We ran r2SCAN on a pair of substitutional manganese (replacing ruthenium) and interstitial carbon atoms in Ru [P6<sub>3</sub>/mmc] (3.34 Å pair in a 96-site cell, 3 host atoms common to both first shells, C–Ru coordination number 6) (remark: not checked against measurements; the functionals find different magnetic states) and found that its binding energy (positive if they attract) is 0.114 eV.
When N on Si's site with added H near the interface of HfO2 on Si(001) (8.2 Å into the Si from interface 2, the lower (001) face of Si against HfO2) is calculated with r2SCAN (remark: one site in one model; the passivant doesn't stay bonded at the defect; this method missed its lab check), the Si-H bond length (charge state 0) is 1.473 Å, the harmonic Si-H stretch wavenumber (charge state 0) is 2255 cm-1, the anharmonic Si-H stretch wavenumber (charge state 0) is 2159 cm-1, the harmonic Si-D stretch wavenumber (charge state 0) is 1622 cm-1 and the anharmonic Si-D stretch wavenumber (charge state 0) is 1573 cm-1.
We ran ωB97M-V/C-PCM//B3LYP-D4 on the aqueous cleavage of the Si-O bond of Si(C(CH3)3)(CH3)2-OSiH3 (a cluster model of a silylated oxide or low-k film) by F⁻ (3 further explicit waters, etchant at 1 mol/L, associative path) (remark: this method missed its lab check) and found that its Gibbs energy of the reactant complex relative to the separated reactants (25 °C) is 43.0 kJ/mol, its Gibbs energy of the first transition state relative to the separated reactants (Si-F forms, 25 °C) is 100.7 kJ/mol, its Gibbs energy of the intermediate relative to the separated reactants (adduct, 25 °C) is 93.7 kJ/mol, its Gibbs energy of the second transition state relative to the separated reactants (Si-O breaks, 25 °C) is 104.3 kJ/mol and its Gibbs energy of the product complex relative to the separated reactants (25 °C) is 58.9 kJ/mol.
When an individual Pb adatom on the TiN(111) slab whose next-layer N sites are saturated with adsorbed NH is calculated with r2SCAN+rVV10 (remark: this method missed its lab check on barriers; an idealized termination), the hopping diffusion barrier in the easiest direction is 0.396 eV.
When the recoil ejection of AlF from the surface of initially clean Al(111) with 10.9 F atoms added per nm² (outward momentum normal to the surface imparted to the entire AlF moiety, attached via 4 Al–F bonds with its Al lying 1.55 Å beneath the topmost atom, 0.83 nm² simulation cell, 0 K) is calculated with r2SCAN molecular dynamics (remark: this method missed its lab check on differences between elements' cohesive energies; the threshold for a recoil of one of its atoms alone could be quite different), the threshold recoil energy (at which the Al leaves as AlF2) is 8.12 eV.
When NH<sub>3</sub>* → NH<sub>2</sub>* + H* on Ir(111) with 2.5 Me-amd per nm² (1.61 nm² cell, Me-amd: N,N'-dimethylacetamidinate) is calculated with rev-vdW-DF2, the N-H distance in the transition state (breaking bond) is 1.61 Å, the magnitude of the transition state's imaginary frequency (rigid slab) is 806 cm-1, the net Bader charge on the adsorbate in the transition state is -0.16 e and the zero-point correction to the forward barrier is -0.24 eV.
When the Mg<sub>Al</sub>–Cu<sub>i</sub> complex in α-Al<sub>2</sub>O<sub>3</sub> (charge-state-specific ground-state geometry) is calculated with DD-r2SCAN (remark: the supercell may bias an open shell's anisotropy; not checked against measurements), the slope of the formation energy with tensile biaxial strain in the (001) plane (charge +1, Fermi level at the valence band top) is -96 meV/%, the slope of the formation energy with tensile strain under uniaxial stress along [100] (charge +1, Fermi level at the valence band top, minimum over orientations) is -48 meV/% and the slope of the formation energy with tensile strain under uniaxial stress along [100] (charge +1, Fermi level at the valence band top, maximum over orientations) is -7 meV/%.
When the Pt<sub>Si</sub>–Li<sub>i</sub> complex in Si-I (charge-state-specific ground-state geometry) is calculated with HSE06 (remark: the spin is unsure; a charge isn't stable at this strain), the change in formation energy at -2% biaxial strain in the (001) plane in the most favourable orientation (charge -1, Fermi level at the valence band top) is -121 meV and the change in formation energy at +2% biaxial strain in the (001) plane in the most favourable orientation (charge -1, Fermi level at the valence band top) is -321 meV.
When the breaking of the Si-O bond of Si(OH)F<sub>2</sub>-OH with HF as the aqueous etchant (plus 3 explicit H2O, etchant conc. 1 M, proceeding associatively on a path other than the lowest found) is calculated with ωB97M-V/C-PCM//B3LYP-D4 (remark: this method missed its lab check; the vibrations don't confirm a saddle), the Gibbs energy barrier at 25 °C (largest rise from the reactants or any minimum reached first) is 43.9 kJ/mol.
We ran PBEsol ΔSCF on r2SCAN+rVV10 geometries on a surface Zr atom (bonded to 6 O, and to O of the adsorbate; 1.3 Å below the adsorbate-free surface's top heavy atom) beside intact adsorbed CF3COOH on bare, unpassivated (-111) surface of the monoclinic polymorph of ZrO<sub>2</sub> (coverage = 0.75/nm2) (remark: its lab check passed, but had no case like this; its calibration, in a metal, may not carry over; at best metastable, as a reacted form is lower; a bond of the surface opens; less sure for a transition metal in a compound) and found that its core-level Zr 3d5/2 binding energy (from the vacuum level of the adsorbate-free surface, calibrated to one measured line) is 186.54 eV.
We ran r2SCAN on r2SCAN+rVV10 geometries on a surface In atom (bonded to 5 O; 1.5 Å below the adsorbate-free surface's top heavy atom) beside the adsorbed product of the step O-H* + Ta(NMe2)5 → O-Ta(NMe2)4* + HNMe2 on hydroxylated (111)-oriented slab of bixbyite In<sub>2</sub>O<sub>3</sub> with 3.4 bridged OH groups per nm² (coverage = 0.56/nm2) (remark: the product may have lower forms) and found that its Bader charge of In (ground state) is 1.88 e and its Bader charge of In (with the core hole, counting its charge) is 2.29 e.
When a hydroxyl's O at interstitial H (charge +1) in amorphous Ga-Zn-O with Ga:Zn = 1:1 is calculated with LAK on r2SCAN geometries (remark: such values missed their lab check; a learned potential made the glass; some sites include a lasting rearrangement of the glass), the size of the quadrupole coupling C_Q of ¹⁷O (mean over the 9 sites where it's bonded to 1 Ga and 2 Zn) is 5.03 MHz and the size of the quadrupole coupling C_Q of ¹⁷O (mean over the 5 sites where it's bonded to 3 Zn) is 5.98 MHz.